| Crystal | Symmetry | System | Theory | Remark | Result |
|---|---|---|---|---|---|
| beta-gallium(III) oxide | C2/m | Fe-Li pair (Fe_Ga–Li_Ga), charge +1, spin 3, on the Ga site with 4 O at a mean 1.84 Å and the Ga site with 6 O at a mean 2.00 Å, about C1 symmetry, nucleus: O with 2 Ga at 1.82 to 1.96 Å and 1 Fe at 1.97 Å, 1.97 Å from the atom with the most spin | DD-PBE0 on HSE06 geometries | - | isotropic ¹⁷O hyperfine coupling a -12.4 MHz; axial ¹⁷O hyperfine coupling b (A∥ = a + 2b) -2.01 MHz; quadrupole coupling eQVzz/h of ¹⁷O 4.93 MHz; net spin on the atom (in its Voronoi cell) 0.139 electrons |
| monoclinic zirconium dioxide | - | Nb-Sr pair (Nb_Zr–Sr_Zr), charge -2, spin 1/2, about C1 symmetry, nucleus: O with 1 Nb at 1.94 Å, 1 Zr at 1.99 Å and 1 Sr at 2.29 Å, 1.94 Å from the atom with the most spin | r2SCAN on HSE06 geometries | in a test radical the isotropic part was over 25% off the all-electron value | isotropic ¹⁷O hyperfine coupling a 1.55 MHz; axial ¹⁷O hyperfine coupling b (A∥ = a + 2b) -1.80 MHz |
| o-hafnia | Pca21 | Ti-O pair (Ti_Hf–O_i), charge -1, spin 1/2, about C1 symmetry, nucleus: O with 3 Hf at 2.06 to 2.15 Å, 2.44 Å from the atom with the most spin | DD-PBE0 on HSE06 geometries | this charge is never the stable one; the electron may be partly the host's own | isotropic ¹⁷O hyperfine coupling a -7.26 MHz; axial ¹⁷O hyperfine coupling b (A∥ = a + 2b) -6.54 MHz; quadrupole coupling eQVzz/h of ¹⁷O 1.95 MHz; net spin on the atom (in its Voronoi cell) 0.036 electrons |
| ordered Hf0.5Zr0.5O2 | Pc | Al-N pair (Al_Zr–N_O), polar orthorhombic phase, Hf and Zr in alternate (001) planes, charge -1, spin 1/2, on the O site with 1 Hf and 2 Zr at a mean 2.11 Å, about C1 symmetry, nucleus: O with 2 Zr at 2.02 to 2.20 Å and 1 Hf at 2.12 Å, 2.7 Å from the atom with the most spin | HSE06 | - | isotropic ¹⁷O hyperfine coupling a -13.5 MHz; axial ¹⁷O hyperfine coupling b (A∥ = a + 2b) -7.00 MHz; quadrupole coupling eQVzz/h of ¹⁷O 1.50 MHz; field-gradient asymmetry η 0.63; net spin on the atom (in its Voronoi cell) 0.041 electrons; net s spin on the atom (in its PAW sphere) 0.002 electrons |
| α-quartz GeO2 | P3121 | Al on Ge's site next to N on O's site, charge +1, spin 1/2, about C1 symmetry, nucleus: O with 1 N at 1.33 Å and 1 Ge at 1.88 Å, part of the defect, 1.33 Å from the atom with the most spin | DD-PBE0 on HSE06 geometries | - | isotropic ¹⁷O hyperfine coupling a -40.3 MHz; axial ¹⁷O hyperfine coupling b (A∥ = a + 2b) -51.2 MHz; quadrupole coupling eQVzz/h of ¹⁷O -12.8 MHz; net spin on the atom (in its Voronoi cell) 0.278 electrons |
| theta-Al2O3 | C2/m | Mg on Al's site next to a vacancy of O, charge 0, spin 1/2, on the O site with 3 Al at a mean 1.83 Å and the Al site with 6 O at a mean 1.93 Å, about C1 symmetry, nucleus: O with 4 Al at 1.78 to 1.99 Å, 1.78 Å from the atom with the most spin | PBEsol on HSE06 geometries | this charge is never the stable one | isotropic ¹⁷O hyperfine coupling a -17.9 MHz; axial ¹⁷O hyperfine coupling b (A∥ = a + 2b) -3.37 MHz; quadrupole coupling eQVzz/h of ¹⁷O -1.06 MHz; net spin on the atom (in its Voronoi cell) 0.020 electrons |
| tetragonal hafnium silicate | I41/amd | Y-vacancy pair (Y_Hf–V_O), charge 0, spin 1/2, about Cs symmetry, nucleus: O with 1 Si at 1.62 Å, 1 Hf at 2.11 Å and 1 Y at 2.33 Å, 3.5 Å from the atom with the most spin, mean of 2 alike | PBEsol on HSE06 geometries | this charge is never the stable one | isotropic ¹⁷O hyperfine coupling a -3.64 MHz; axial ¹⁷O hyperfine coupling b (A∥ = a + 2b) -1.88 MHz; quadrupole coupling eQVzz/h of ¹⁷O -2.97 MHz; net spin on the atom (in its Voronoi cell) 0.020 electrons |
| MgO | Fm-3m | B on Mg's site next to Na on Mg's site, charge -1, spin 1/2, about Cs symmetry, nucleus: O with 6 Mg at 2.05 to 2.12 Å, 4.2 Å from the atom with the most spin, mean of 2 alike | PBEsol on HSE06 geometries | - | isotropic ¹⁷O hyperfine coupling a -16.2 MHz; axial ¹⁷O hyperfine coupling b (A∥ = a + 2b) -0.29 MHz; quadrupole coupling eQVzz/h of ¹⁷O -0.28 MHz; net spin on the atom (in its Voronoi cell) 0.005 electrons |